First-principles data

Crystal; System; Functional; Remark; Result
vacant Si site near the boundary between Al2O3 and a Si(001) substrate; 0.4 Å into the Si from interface 2, the lower (001) face of Si against Al2O3, at a site bonded to 2 O + 2 Si; HISS; "one site in one model; includes a wider rearrangement of the stack; not converged with the cell's size; the same calculation in HSE06 missed its lab check"; effective U for charge state -1 0.54 eV
interstitially incorporated O close to where the SiO2 film meets the 4H-SiC(1-100) substrate; 0.0 Å into the 4H-SiC from interface 2, bonded to 2 Si at charge +1, bonded to 2 Si at charge -2; DFT-HSE06; "one site in one model; its rebonding leaves an atom further out short of a bond; the defect moves or rebonds away from this site; its depth differs with its charge; this method missed its lab check"; "effective U for charge state 0 3.62 eV; effective U for charge state -1 -1.70 eV"
copper on the gallium site near the interface of a-Al2O3 on a-InGa3Zn2O8; interface 1, depth 0.4 Å into a-InGa3Zn2O8, 4 oxygen neighbors; DFT-HSE06; "one site in one model; not converged with the cell's size"; effective U for charge state -1 1.46 eV
single aluminum vacancy near the interface of fully strained Al0.25Ga0.75N on (0001)-oriented GaN; d = 1.0 Å into Al0.25Ga0.75N from interface 2, (000-1) N-face of GaN abutting Al0.25Ga0.75N, NN: 4 N; DFT-r2SCAN; "one site in one model; the same calculation in HSE06 missed its lab check"; "effective U for charge state -1 0.36 eV; effective U for charge state -2 0.40 eV"
O vacancy near the o-HfO2(100)/a-Al2O3 interface; 5.9 Å inside o-HfO2 from interface #1, site with 3 Hf neighbours; DFT-HSE06; "one site in one model; this method missed its lab check"; "effective U for charge state 0 1.16 eV; effective U for charge state -1 -0.17 eV"
interstitial H atom near the interface of Al2O3 with Al0.25Ga0.75N(0001); 0.9 Å from interface 2 toward the Al0.25Ga0.75N bulk, N-polar Al0.25Ga0.75N(000-1) in contact with Al2O3, +1 charge state bonded to 1 N, -1 charge state bonded to 2 Al; HISS; "one site in one model; the H stays a proton, with its electrons on the stack's own atoms; its depth differs with its charge; the same calculation in HSE06 missed its lab check"; effective U for charge state 0 -3.03 eV
Mg on Hf's site near the interface of amorphous HfO2 on amorphous InGaZn4O7; 0.7 Å into the amorphous HfO2 from interface 1, at a site bonded to 5 O; TASK; "one site in one model; involves a charge at which the stack's own anions bond to each other; the same calculation in HSE06 missed its lab check"; effective U for charge state 0 0.64 eV
interstitial H defect in the near-interface region of an amorphous SiO2/monolayer MoS2 stack; ML MoS2, d = 0.4 Å from interface 1, coordinated by 1 O for q = +1 and by 1 S for q = -1; HSE06+D3(BJ); "one site in one model; includes a wider rearrangement of the stack; its depth differs with its charge; this method missed its lab check"; effective U for charge state 0 -0.02 eV
interstitial Si near the interface of Si4O5N2 on Si(001); 4.4 Å into the amorphous Si4O5N2 from interface 1, bonded to 1 N + 1 O at charge +2, bonded to 1 H + 1 N + 1 O + 1 Si at charge 0; TASK; "one site in one model; the defect moves or rebonds away from this site; the same calculation in HSE06 missed its lab check"; effective U for charge state +1 -2.37 eV
Ga_Si near the Si3N4/GaN heterointerface on the polar faces; Ga-face (0001) GaN/a-Si3N4 interface 1, site 4.0 Å into the Si3N4, bonded to 4 N; HISS; "one site in one model; its rebonding leaves an atom further out short of a bond; involves a charge at which the stack's own anions bond to each other; the same calculation in HSE06 missed its lab check"; effective U for charge state 0 -0.61 eV
Ge on Hf's site near the interface of amorphous HfO2 on amorphous SiO2; 0.1 Å into the amorphous HfO2 from interface 2, at a site bonded to 7 O; TASK; "one site in one model; includes a wider rearrangement of the stack; involves a charge at which the stack's own anions bond to each other; not converged with the cell's size; the same calculation in HSE06 missed its lab check"; effective U for charge state +1 -1.42 eV
interstitial O near the interfaces of the ZrO2/SiO2 stack on Si(001); 1.5 Å into the amorphous SiO2 from interface 3, the second interface of SiO2 with ZrO2, bonded to 1 O + 1 Si at charge 0, bonded to 2 Si at charge -2; DFT-HSE06; "one site in one model; not converged with the cell's size; this method missed its lab check"; effective U for charge state -1 -1.04 eV
As on Ga's site near the interface of HfO2 on GaAs(110); 4.9 Å into the GaAs from interface 2, the lower (110) face of GaAs against HfO2, at a site bonded to 4 As; DFT-HSE06; "one site in one model; this method missed its lab check"; "effective U for charge state +1 0.37 eV; effective U for charge state 0 0.94 eV; effective U for charge state -1 -0.65 eV"
In on Hf's site near the interface of amorphous HfO2 on amorphous In3GaZn2O8; 1.2 Å into the amorphous HfO2 from interface 2, at a site bonded to 6 O; DFT-r2SCAN; "one site in one model; involves a charge at which the stack's own anions bond to each other; the same calculation in HSE06 missed its lab check"; effective U for charge state 0 -0.22 eV
H_i near the interface of Al0.5Ga0.5N grown pseudomorphically on GaN(0001); 2.4 Å into the Al0.5Ga0.5N from interface 1, the Ga face, (0001), of GaN against Al0.5Ga0.5N, bonded to 1 N at charge +1, bonded to 1 Al + 2 Ga at charge -1; DFT-r2SCAN; "one site in one model; the same calculation in HSE06 missed its lab check"; effective U for charge state 0 -1.50 eV
interstitial H atom near the interface of SiO2 with GaN(1-100); 1.3 Å deep on the GaN side of interface 2, q = +1 bonds to 1 N, q = -1 bonds to 3 Ga; TASK; "one site in one model; the H stays a proton, with its electrons on the stack's own atoms; its depth differs with its charge; the same calculation in HSE06 missed its lab check"; effective U for charge state 0 -0.25 eV